{"compound": "Y5Al3C4", "space_group": "P4/mbm", "system": "r2SCAN structure", "method": "LAK + Boltzmann transport with a constant mean free path", "remark": "the same calculation in r2SCAN missed its lab check", "ordinary Hall coefficient for B ∥ a and ω_cτ ≪ 1 at 295 K (R_H < 0 for electrons) [×10⁻¹⁰ m³/C]": -4.32, "R_H (ordinary, B → 0, B ∥ c, T = 295 K, negative if electron-like) [×10⁻¹⁰ m³/C]": -14.6, "ordinary R_H at 295 K (low-field limit, directional average, negative if electron-like) [×10⁻¹⁰ m³/C]": -7.75}
{"compound": "tetragonal Ge1 Sb1 Ti1", "space_group": "P4/nmm, no. 129", "system": "r2SCAN structure", "method": "r2SCAN with spin–orbit coupling + Boltzmann transport with a constant mean free path", "remark": "the same calculation in r2SCAN missed its lab check; a component's sign depends on the scattering that is assumed; so anisotropic that a polycrystal's value can lie far from the mean", "ordinary Hall coefficient for B ∥ a and ω_cτ ≪ 1 at 295 K (R_H < 0 for electrons) [×10⁻¹⁰ m³/C]": 2.84, "R_H (ordinary, B → 0, B ∥ c, T = 295 K, negative if electron-like) [×10⁻¹⁰ m³/C]": 3.68, "ordinary R_H at 295 K (low-field limit, directional average, negative if electron-like) [×10⁻¹⁰ m³/C]": 3.12}
{"compound": "cubic Au1 H3 Ti3", "space_group": "Pm-3n, no. 223", "system": "r2SCAN structure", "method": "HSE06 + Boltzmann transport with a constant relaxation time", "remark": "the same calculation in r2SCAN missed its lab check on Hall coefficients for a constant mean free path", "normal Hall coefficient at 295 K (low field, negative for n-type conduction) [×10⁻¹⁰ m³/C]": 23.2}
{"compound": "tetragonal Cu1 Hf4 P1", "space_group": "P4/mcc, no. 124", "system": "r2SCAN structure", "method": "LAK + Boltzmann transport with a constant mean free path", "remark": "the same calculation in r2SCAN missed its lab check", "ordinary Hall coefficient for B ∥ a and ω_cτ ≪ 1 at 295 K (R_H < 0 for electrons) [×10⁻¹⁰ m³/C]": 2.68, "R_H (ordinary, B → 0, B ∥ c, T = 295 K, negative if electron-like) [×10⁻¹⁰ m³/C]": 2.17, "ordinary R_H at 295 K (low-field limit, directional average, negative if electron-like) [×10⁻¹⁰ m³/C]": 2.51}
{"compound": "ScPdZn", "space_group": "Cmcm", "system": "r2SCAN structure, axes a < c < b", "method": "r2SCAN + Boltzmann transport with a constant mean free path", "remark": "this method missed its lab check; the mean Hall coefficient's sign depends on the scattering that is assumed; the bands' parts of the mean Hall coefficient nearly cancel, so unequal scattering could change even its sign", "ordinary Hall coefficient for B ∥ a and ω_cτ ≪ 1 at 295 K (R_H < 0 for electrons) [×10⁻¹⁰ m³/C]": 0.210, "ordinary R_H (B ∥ b, B → 0, 295 K) [×10⁻¹⁰ m³/C]": 0.499, "R_H (ordinary, B → 0, B ∥ c, T = 295 K, negative if electron-like) [×10⁻¹⁰ m³/C]": -0.040, "ordinary R_H at 295 K (low-field limit, directional average, negative if electron-like) [×10⁻¹⁰ m³/C]": 0.223}
{"compound": "Mg3Au", "space_group": "P63cm", "system": "r2SCAN structure", "method": "r2SCAN + Boltzmann transport with a constant mean free path", "remark": "this method missed its lab check; a component's sign depends on the scattering that is assumed; may not be converged; the bands' parts of the mean Hall coefficient nearly cancel, so unequal scattering could change even its sign", "ordinary Hall coefficient for B ∥ a and ω_cτ ≪ 1 at 295 K (R_H < 0 for electrons) [×10⁻¹⁰ m³/C]": 1.80, "R_H (ordinary, B → 0, B ∥ c, T = 295 K, negative if electron-like) [×10⁻¹⁰ m³/C]": -0.668, "ordinary R_H at 295 K (low-field limit, directional average, negative if electron-like) [×10⁻¹⁰ m³/C]": 0.974}
{"compound": "hexagonal In1 Pb3 Zr5", "space_group": "P6_3/mcm, no. 193", "system": "r2SCAN structure", "method": "r2SCAN with spin–orbit coupling + Boltzmann transport with a constant mean free path", "remark": "the same calculation in r2SCAN missed its lab check; so anisotropic that a polycrystal's value can lie far from the mean", "ordinary Hall coefficient for B ∥ a and ω_cτ ≪ 1 at 295 K (R_H < 0 for electrons) [×10⁻¹⁰ m³/C]": -1.72, "R_H (ordinary, B → 0, B ∥ c, T = 295 K, negative if electron-like) [×10⁻¹⁰ m³/C]": -4.73, "ordinary R_H at 295 K (low-field limit, directional average, negative if electron-like) [×10⁻¹⁰ m³/C]": -2.72}
{"compound": "Pd3Bi2S2", "space_group": "I213", "system": "r2SCAN structure", "method": "HSE06 + Boltzmann transport with a constant mean free path", "remark": "the same calculation in r2SCAN missed its lab check", "normal Hall coefficient at 295 K (low field, negative for n-type conduction) [×10⁻¹⁰ m³/C]": 4.55}